Compound & Space group & Case & Functional & Result \\
\hline
Ni$_{3}$TeP$_{3}$Cl$_{3}$ & R3 & uniaxially strained by +0.8% along [0001] & DFT-LDA & density of states within about 0.2 eV of the Fermi energy 0.612 states/eV per atom; E$_{strained}$ − E$_{unstrained}$ 0.126 meV per atom; uniaxial stress (+ tensile, − compressive) 0.234 GPa \\
CoNiAu$_{2}$Sn$_{4}$ & C2/m & -1.5% equibiaxial strain in (001) & r²SCAN & calculated bandgap energy 0.00 eV \\